{"compound": "Al3Sc", "space_group": "Pm-3m", "system": "randomly placed Cl atoms on Al sites, 2.9 per 100 lattice sites, or 4% of the Al sites", "method": "PBEsol", "smallest nearest-neighbour separation between chlorine atoms [Å]": 2.94, "smallest separation between any chlorine atom and its nearest scandium neighbour [Å]": 2.58, "smallest separation between any chlorine atom and its nearest aluminum neighbour [Å]": 2.37, "smallest nearest-neighbour separation between scandium atoms [Å]": 3.90, "smallest separation between any scandium atom and its nearest aluminum neighbour [Å]": 2.76, "smallest nearest-neighbour separation between aluminum atoms [Å]": 2.70}